Simulation summary

With r²SCAN shifted to the HSE06 gap, we obtain for K2AgMgF6 in P4/mmm a direct optical absorption coefficient α at λ = 589 nm of 33 per μm.
Calculations on IrTe2 in P-3m1, trigonal with r²SCAN+rVV10 yield an electric field gradient (EFG) V_zz at iridium nuclei of 5.45 ×10²¹ V/m², an EFG asymmetry parameter η at the Ir site of 0.00, an Ir quadrupolar coupling constant C_Q (absolute value) of 108 MHz, a highest NQR transition frequency for Ir of 53.8 MHz and an electric field gradient (EFG) V_zz at tellurium nuclei of -1.39 ×10²¹ V/m².
With r²SCAN+rVV10, we obtain for HgC4N2H4Cl2 in C2/m, monoclinic an rms displacement of Hg along the a axis at 298 K of 0.180 Å, a b-axis RMS displacement of Hg at 298 K of 0.138 Å, an rms vibrational amplitude of mercury in the c direction at 298 K of 0.155 Å, an rms displacement of C along the a axis at 298 K of 0.151 Å, a b-axis RMS displacement of C at 298 K of 0.147 Å and an rms vibrational amplitude of carbon in the c direction at 298 K of 0.202 Å.
Calculations on BaRuV2O8 in C2/m, monoclinic with r2SCAN yield a mean atomic volume of 15.3 Å3/atom.
Calculations on holes in Lu2Hf2O7 in C2/m, monoclinic with HSE06 + spin-orbit coupling yield a S (600 K, doping 1e+18 cm⁻³) of 753 μV K⁻¹, a S (600 K, doping 1e+19 cm⁻³) of 555 μV K⁻¹, a S (600 K, doping 1e+20 cm⁻³) of 359 μV K⁻¹ and a S (600 K, doping 1e+21 cm⁻³) of 182 μV K⁻¹.
Calculations on La on Ba's site in Ba4Nb2O9 in P63/m (site 2b at 0 0 0, in the growth that favours it most) with r²SCAN with HSE06 band edges yield an energy of defect formation with the Fermi level at the gap centre of -0.72 eV.
With r2SCAN, we obtain for the 197Au Mössbauer spectrum of Mg2Au2Al in P4/mbm a ΔE_Q(Au) of 0.80 mm/s, an electric field gradient (EFG) V_zz at gold nuclei of 7.57 ×10²¹ V/m² and an EFG asymmetry parameter η at the Au site of 0.03.
With r²SCAN+U, we obtain for Cu3TiO4 in C2/m, monoclinic an energy separation to the next valence band of the same spin of 0.00 eV.
With r2SCAN, we obtain for RbHgPd2F8 in P-1 a Hg quadrupolar coupling constant C_Q (absolute value) of 175 MHz and a highest NQR transition frequency for Hg of 94.5 MHz.
Calculations on Fe3Pd3Pt2 in Cmmm, orthorhombic with r2SCAN yield an electric field gradient (EFG) V_zz at platinum nuclei of -5.28 ×10²¹ V/m² and an EFG asymmetry parameter η at the Pt site of 0.84.
With r2SCAN, we obtain for FeCo2Pt in I4/mmm, tetragonal an electric field gradient (EFG) V_zz at cobalt nuclei of -0.99 ×10²¹ V/m², a Co quadrupolar coupling constant C_Q (absolute value) of 10.1 MHz and a highest NQR transition frequency for Co of 2.16 MHz.
With r2SCAN, we obtain for Pd4AuSb in C2/m, monoclinic an electric field gradient (EFG) V_zz at gold nuclei of 15.9 ×10²¹ V/m², an EFG asymmetry parameter η at the Au site of 0.44, an Au quadrupolar coupling constant C_Q (absolute value) of 210 MHz and a highest NQR transition frequency for Au of 108 MHz.
Calculations on MnCu3 in I4/mmm, tetragonal with r²SCAN + spin-orbit coupling yield an orbital moment of Mn for c-axis magnetisation of 0.011 μB and a Mn orbital moment for magnetization along the a axis of 0.012 μB.
Calculations on Ca2PtSi3 in P6/mmm with r2SCAN yield an electric field gradient (EFG) V_zz at platinum nuclei of 49.5 ×10²¹ V/m² and an EFG asymmetry parameter η at the Pt site of 0.00.
Calculations on a chlorine-for-oxygen substitution in CaAg2O4 in I41/a, tetragonal (host decomposition products as atomic reservoirs) with r²SCAN with HSE06 band edges (remark: further charges may be stable) yield an E_f(q = +1, E_F = E_VBM) of 0.11 eV.
Calculations on Ta2IrB2 in Immm, orthorhombic with r2SCAN yield an EFG asymmetry parameter η at the Ta site of 0.24, an electric field gradient (EFG) V_zz at iridium nuclei of 8.29 ×10²¹ V/m² and an EFG asymmetry parameter η at the Ir site of 0.56.
With r²SCAN + spin-orbit coupling, we obtain for La2Co3 in P-3m1 an anisotropy constant K of 0.13 MJ/m³, a magnetocrystalline anisotropy (MCA) of 0.032 meV per magnetic atom, a μ₀H_a of 0.51 T, a κ (magnetic hardness) of 0.63, a theoretical (BH)_max of 84 kJ/m³ and a magnetic polarization J (spin only) of 0.65 T.
Calculations on Mg5HfIr6 in Cmmm, orthorhombic with r2SCAN yield an electric field gradient (EFG) V_zz at hafnium nuclei of -1.12 ×10²¹ V/m², an EFG asymmetry parameter η at the Hf site of 0.25, a Hf quadrupolar coupling constant C_Q (absolute value) of 91.3 MHz and a highest NQR transition frequency for Hf of 19.4 MHz.
Calculations on the zinc/cadmium sulfide (10-10) metal-semiconductor junction with r2SCAN yield an interfacial energy of 0.05 J/m².
With r2SCAN, we obtain for Ba2Hg(BO3)2 in C2/m, monoclinic a Hg quadrupolar coupling constant C_Q (absolute value) of 443 MHz, a highest NQR transition frequency for Hg of 224 MHz, an electric field gradient (EFG) V_zz at boron nuclei of 2.72 ×10²¹ V/m², a B quadrupolar coupling constant C_Q (absolute value) of 2.67 MHz and a highest NQR transition frequency for B of 1.34 MHz.
Calculations on IrCl6F2 in P21/c, monoclinic with r²SCAN+rVV10 shifted to the HSE06 gap yield a direct optical absorption coefficient α at λ = 589 nm of 16 per μm.
With r2SCAN, we obtain for ScRhAgAu in Pmmm an electric field gradient (EFG) V_zz at gold nuclei of 17.2 ×10²¹ V/m², an EFG asymmetry parameter η at the Au site of 0.36, an Au quadrupolar coupling constant C_Q (absolute value) of 228 MHz and a highest NQR transition frequency for Au of 116 MHz.
Calculations on CeAc2CuS5 in Cmc21 with r2SCAN yield an actinium 5f occupation number per atom of 0.4, an Ac 5f-band center vs. E_F (occupied states) of -3.19 eV, a sulfur 3p occupation number per atom of 4.7 and a S 3p-band center vs. E_F (occupied states) of -3.47 eV.
Calculations on CdIn4Sb4Se in R3m, rhombohedral with r²SCAN+rVV10 yield an rms vibrational amplitude of selenium in the c direction at 298 K of 0.124 Å and a √⟨u_⊥c²⟩ of Se at 298 K of 0.127 Å.